Calculations on gaseous SiFBr2 (name: dibromofluorosilyl radical) with ωB97M-V//ωB97X-D3(BJ) yield a Br 4p contribution to the orbital occupied by the extra electron at the optimized anion geometry of 36 %, a Si 3s contribution to the orbital occupied by the extra electron at the optimized anion geometry of 31 %, a Si 3p contribution to the orbital occupied by the extra electron at the optimized anion geometry of 26 %, a F 2p contribution to the orbital occupied by the extra electron at the optimized anion geometry of 5 % and a √⟨r²⟩ of the excess-electron orbital at the anion's equilibrium structure of 2.1 Å.
With ωB97M-V//ωB97X-D3(BJ), we obtain for gaseous SnClBr2 (name: dibromochlorotin) a Br 4p contribution to the orbital occupied by the extra electron at the optimized anion geometry of 37 %, a Sn 5s contribution to the orbital occupied by the extra electron at the optimized anion geometry of 28 %, a Sn 5p contribution to the orbital occupied by the extra electron at the optimized anion geometry of 21 %, a Cl 3p contribution to the orbital occupied by the extra electron at the optimized anion geometry of 12 % and a √⟨r²⟩ of the excess-electron orbital at the anion's equilibrium structure of 2.4 Å.
Calculations on gaseous BrF3 (name: bromine trifluoride) with ωB97M-V//ωB97X-D3(BJ) yield a Br 4p contribution to the orbital occupied by the extra electron at the optimized anion geometry of 65 %, a F 2p contribution to the orbital occupied by the extra electron at the optimized anion geometry of 32 % and a √⟨r²⟩ of the excess-electron orbital at the anion's equilibrium structure of 1.6 Å.
Calculations on gaseous CF2ClBr (name: bromochlorodifluoromethane) with ωB97M-V//ωB97X-D3(BJ) yield a Br 4p contribution to the orbital occupied by the extra electron at the optimized anion geometry of 53 %, a C 2p contribution to the orbital occupied by the extra electron at the optimized anion geometry of 16 %, a C 2s contribution to the orbital occupied by the extra electron at the optimized anion geometry of 14 %, a Cl 3p contribution to the orbital occupied by the extra electron at the optimized anion geometry of 7 %, a F 2p contribution to the orbital occupied by the extra electron at the optimized anion geometry of 6 % and a weight of the relaxed anion's excess-electron orbital outside the span of the occupied free-atom shells of 4 %.
With ωB97M-V//ωB97X-D3(BJ), we obtain for gaseous OBr2 (name: oxygen dibromide) a Br 4p contribution to the orbital occupied by the extra electron at the optimized anion geometry of 90 %, an O 2p contribution to the orbital occupied by the extra electron at the optimized anion geometry of 8 % and a √⟨r²⟩ of the excess-electron orbital at the anion's equilibrium structure of 1.5 Å.